| Formula | Symmetry | Case | Functional | Remark | Electron effective mass [mₑ] |
|---|---|---|---|---|---|
| Zr2SrBaO6 | Pmm2, #25 | - | LDA | - | 0.50 |
| In3GaSe4 | P3m1 | +2% uniaxial strain along [11-20], other dimensions held | PBE+D3(BJ) | doubtful: the gap is so narrow that the bands may be inverted | 0.06 |
| BaSrTi2O6 | P4/mmm | +3.6% biaxial strain in the (110) plane, other dimensions held | LDA | - | 0.59 |
| Ag3Cu5O4 | Cm | +1.6% uniaxial strain along [001] | GGA-PBEsol | doubtful: the gap is so narrow that the bands may be inverted | 1.09 |